DFT results

r²SCAN+rVV10 predicts that a neutral thallium interstitial in pseudo-hollandite TlCr5Se8 (28-atom host supercell, chemical potentials taken from the elemental phases) (remark: doubtful: it includes the strain energy of another functional's geometry) has a defect formation enthalpy ΔHf of 0.8 eV.
PBEsol gives a neutral vacant yttrium site (site 3 of 3) in rhombohedral Ga1 N8 Sc1 Y6 in R-3m, rhombohedral (48-atom host supercell, chemical potentials taken from the elemental phases) a defect formation enthalpy ΔHf of 9.0 eV.
PET-OMat-S (machine-learned potential) predicts that a neutral vacant magnesium site in tetragonal Ge2 Mg1 Sr1 Zn1 in I-4m2, tetragonal (25-atom host supercell, chemical potentials taken from the elemental phases) has a defect formation enthalpy ΔHf of 0.6 eV.
LDA predicts that a neutral C interstitial in CaY2Cu2Al7 in C2/m (36-atom cell, from the pure elements) (remark: doubtful: it includes the strain energy of another functional's geometry) has a defect formation enthalpy ΔHf of 1.5 eV.
r2SCAN predicts that a neutral vacant lead site (site 2 of 4) in triclinic Cd3 Pb4 S5 Te2 in P1, triclinic (28-atom host supercell, chemical potentials taken from the elemental phases) (remark: doubtful: it includes the strain energy of another functional's geometry) has a defect formation enthalpy ΔHf of 1.8 eV.
PET-MAD-S 1.6 (machine-learned potential) gives a neutral ruthenium antisite on the platinum site (site 1 of 5) in tetragonal Pd1 Pt14 Ru1 in P4/mmm, tetragonal (32-atom host supercell, chemical potentials taken from the elemental phases) a defect formation enthalpy ΔHf of 0.1 eV.
r²SCAN+D3(BJ)+SOC predicts that a neutral vacant silicon site in orthorhombic Ir1 Si1 Y1 in Pnma, orthorhombic (24-atom host supercell, chemical potentials taken from the elemental phases) (remark: doubtful: it includes the strain energy of another functional's geometry) has a defect formation enthalpy ΔHf of 3.1 eV.
HSE06 gives a neutral In vacancy (site 1 of 3) in In4HgSe3 in Pmn21 (32-atom cell, from the pure elements) (remark: doubtful: it includes the strain energy of another functional's geometry) a defect formation enthalpy ΔHf of 0.4 eV.
r2SCAN gives a neutral platinum antisite on the germanium site (4-fold site) in tetragonal Al1 Ge3 La2 Pt4 in P-4m2, tetragonal (30-atom host supercell, chemical potentials taken from the elemental phases) a defect formation enthalpy ΔHf of 0.8 eV.
r2SCAN gives a neutral vacant calcium site (4-fold site) in orthorhombic Ca3 N3 Ta1 in Cmcm, orthorhombic (28-atom host supercell, chemical potentials taken from the elemental phases) a defect formation enthalpy ΔHf of 4.4 eV.
LDA predicts that a neutral Se vacancy (5-fold site) in Ca6ZrSe8 in Fm-3m (30-atom cell, from the pure elements) (remark: doubtful: it includes the strain energy of another functional's geometry) has a defect formation enthalpy ΔHf of 4.5 eV.
PBEsol predicts that a neutral vacant lanthanum site (site 2 of 2) in rhombohedral Ge3 La1 in R-3m, rhombohedral (Ge-rich case, periodic cell with 48 atoms) has a defect formation enthalpy ΔHf of 0.9 eV.